Ba<sub>2</sub>PdAuP<sub>2</sub> [P-6m2, No. 187]
functional: r2SCAN+rVV10
N(E<sub>F</sub>) with SOC: 0.20 per eV per atom

Mg<sub>6</sub>Ir<sub>3</sub>Zn [C2/m, No. 12]
functional: r2SCAN
N(E<sub>F</sub>) with SOC: 0.38 per eV per atom
atomization energy per atom with SOC: 3.39 eV atom⁻¹

Eu<sub>2</sub>MnSbO<sub>7</sub> [Imma, No. 74]
functional: r2SCAN+U
N(E<sub>F</sub>) with SOC: 0.47 per eV per atom

MnPt<sub>3</sub>Zn<sub>2</sub> [P4/mmm, No. 123]
functional: r2SCAN
N(E<sub>F</sub>) with SOC: 0.24 per eV per atom
atomization energy per atom with SOC: 4.25 eV atom⁻¹

Sr<sub>2</sub>Pt<sub>5</sub>B<sub>4</sub> [C2/m, No. 12]
functional: r2SCAN
N(E<sub>F</sub>) with SOC: 0.21 per eV per atom

TaNb<sub>2</sub>Te<sub>4</sub>Se<sub>2</sub> [P3m1, No. 156]
functional: r2SCAN+rVV10
N(E<sub>F</sub>) with SOC: 0.39 per eV per atom

AgPuRuO<sub>6</sub> [C2/c, No. 15]
functional: r2SCAN
N(E<sub>F</sub>) with SOC: 0.13 per eV per atom

Y5Sn2Ge2 [Cmce]
functional: r2SCAN
N(E<sub>F</sub>) with SOC: 0.36 per eV per atom

Ta<sub>2</sub>SnB [P6<sub>3</sub>/mmc, No. 194]
functional: r2SCAN
N(E<sub>F</sub>) with SOC: 0.55 per eV per atom

Cu<sub>3</sub>HfSe<sub>4</sub> [P-43m, No. 215]
functional: r2SCAN
N(E<sub>F</sub>) with SOC: 0.96 per eV per atom

Sr4AgAuN2 [Amm2]
functional: r2SCAN
N(E<sub>F</sub>) with SOC: 0.05 per eV per atom

B2 AuCd [Pm-3m, No. 221]
functional: r2SCAN
N(E<sub>F</sub>) with SOC: 0.25 per eV per atom

Fe<sub>2</sub>RhPd<sub>2</sub>Pt [Pmc2<sub>1</sub>, No. 26]
functional: r2SCAN
N(E<sub>F</sub>) with SOC: 0.49 per eV per atom

YbNi<sub>4</sub>As<sub>2</sub> [P4<sub>2</sub>/mnm, No. 136]
functional: r2SCAN
N(E<sub>F</sub>) with SOC: 1.15 per eV per atom

Ta<sub>3</sub>Mo<sub>3</sub>B<sub>4</sub> [Amm2, No. 38]
functional: r2SCAN
N(E<sub>F</sub>) with SOC: 0.34 per eV per atom

SnSbSe<sub>2</sub> [P2<sub>1</sub>/m, No. 11]
functional: r2SCAN+rVV10
N(E<sub>F</sub>) with SOC: 0.18 per eV per atom

Pd<sub>8</sub>Bi<sub>2</sub>Sb [C2/m, No. 12]
functional: r2SCAN
N(E<sub>F</sub>) with SOC: 0.43 per eV per atom

ZrTaS<sub>4</sub> [P2/m, No. 10]
functional: r2SCAN+rVV10
N(E<sub>F</sub>) with SOC: 0.36 per eV per atom
atomization energy per atom with SOC: 5.79 eV atom⁻¹

VW5Al2 [P-4m2]
functional: r2SCAN
N(E<sub>F</sub>) with SOC: 0.33 per eV per atom
atomization energy per atom with SOC: 6.35 eV atom⁻¹

V<sub>6</sub>SnAs [Pm-3, No. 200]
functional: r2SCAN
N(E<sub>F</sub>) with SOC: 0.79 per eV per atom

Pd2BiTe [Pbcm]
functional: r2SCAN
N(E<sub>F</sub>) with SOC: 0.42 per eV per atom

AuGaTe<sub>2</sub> [Ibam, No. 72]
functional: r2SCAN+rVV10
N(E<sub>F</sub>) with SOC: 0.006 per eV per atom

NiRu2Pt8 [C2/m]
functional: r2SCAN
N(E<sub>F</sub>) with SOC: 1.15 per eV per atom
atomization energy per atom with SOC: 5.29 eV atom⁻¹

La<sub>2</sub>Ni<sub>3</sub>IrGe<sub>4</sub> [P4mm, No. 99]
functional: r2SCAN
N(E<sub>F</sub>) with SOC: 0.60 per eV per atom

La<sub>3</sub>IrPd<sub>2</sub>Sn<sub>3</sub> [P-62m, No. 189]
functional: r2SCAN
N(E<sub>F</sub>) with SOC: 0.35 per eV per atom

ZrMnPt2 [I-4m2]
functional: r2SCAN
N(E<sub>F</sub>) with SOC: 0.36 per eV per atom
atomization energy per atom with SOC: 5.67 eV atom⁻¹

Re<sub>2</sub>C [P6<sub>3</sub>/mmc, No. 194]
functional: r2SCAN
N(E<sub>F</sub>) with SOC: 0.25 per eV per atom

Hf<sub>6</sub>PdSe<sub>2</sub> [P-62m, No. 189]
functional: r2SCAN
N(E<sub>F</sub>) with SOC: 0.48 per eV per atom

Tl<sub>2</sub>AgCuBr<sub>6</sub> [P2<sub>1</sub>/c, No. 14]
functional: r2SCAN+U+rVV10
N(E<sub>F</sub>) with SOC: 0.21 per eV per atom

Mg<sub>8</sub>NiAu<sub>2</sub> [C2/m, No. 12]
functional: r2SCAN
N(E<sub>F</sub>) with SOC: 0.36 per eV per atom

NiAgSb6 [C2/m]
functional: r2SCAN+rVV10
N(E<sub>F</sub>) with SOC: 0.49 per eV per atom

Ti2WMoC3 [Cm]
functional: r2SCAN
N(E<sub>F</sub>) with SOC: 0.34 per eV per atom